HSE06 ΔSCF on r2SCAN+rVV10 geometries run on bare monoclinic HfO2(-111), surface Hf atom (bonded to 6 O, and to N of the adsorbate; 1.1 Å below the adsorbate-free surface's top heavy atom) beside intact adsorbed SiMe2(NMe2)2, coverage 0.76 per nm² (remark: its lab check passed, but had no case like this; at best metastable, as a reacted form is lower; less sure for a transition metal in a compound) finished: ΔBE(Hf 4f7/2) vs. the substrate peak = 0.22 eV